First-principles data

At the DFT (PBEsol) level, rhombohedral YScO3 in R3c (-2.25% [0001] uniaxial strain, lateral dimensions fixed) shows a directionally averaged hole effective mass (harmonic mean) of 1.348 m_e, an E_strain of 4.035 meV atom⁻¹ and an axial stress under uniaxial loading (tensile positive) of -4.309 GPa.
At the DFT (PBEsol) level, a 2D slab of niobium(IV) telluride (NbTe2) shows a workfunction of 5.06 eV.
According to r2SCAN meta-GGA, cubic thorium(IV) carbide (ThC) in Fm-3m (keeping the ThN lattice) has a near-Fermi-level density of states (DOS, window half-width ≈ 0.2 eV) of 0.514 states/eV per atom, an average Fermi velocity of 5.685 10⁵ m/s, a Voigt–Reuss–Hill shear modulus of 85.84 GPa, a Young's modulus (Voigt–Reuss–Hill average) of 223.8 GPa, a single-crystal elastic constant C11 of 323.4 GPa and a single-crystal elastic constant C12 of 123.5 GPa.
At the HSE06 hybrid DFT level, monoclinic FeKTe2 in C2/c (+1.5% (010) biaxial strain) (remark: doubtful: it includes the strain energy of another functional's geometry) shows an E_strain of -5.032 meV atom⁻¹.